Calculated properties

Within DFT-HSE06, Cd on Ga's site next to interstitial Li in wurtzite GaN (P63mc) (charge +1, spin 1/2, about Cs symmetry, nucleus: Ga with 4 N at 1.92 to 2.00 Å and 1 Li at 2.41 Å, 5.25 Å from the atom with the most spin, mean of 2 alike) is found to have a ⁶⁹Ga quadrupolar coupling constant CQ of 16.9 MHz, an EFG asymmetry parameter η of 0.64, a net unpaired spin inside the atomic Voronoi polyhedron of 0.001 electrons, a s-projected spin magnetization within the atom's PAW sphere of -0.001 electrons, a site-projected net spin of p character (PAW sphere) of 0.002 electrons and a d contribution to the site's PAW-sphere spin magnetisation of 0.003 electrons. A nearest-neighbor Zn(Ga)–Si(Ga) pair in monoclinic Ga2O3 (charge +1, spin 1/2, on the Ga site with 4 O at a mean 1.84 Å and the Ga site with 4 O at a mean 1.84 Å, about C1 symmetry, nucleus: Ga with 6 O at 1.93 to 2.07 Å, 2.03 Å from the atom with the most spin) was studied in DD-PBE0 on HSE06 geometries, where its ⁶⁹Ga quadrupolar coupling constant CQ equals 11.6 MHz and its net unpaired spin inside the atomic Voronoi polyhedron equals -0.006 electrons.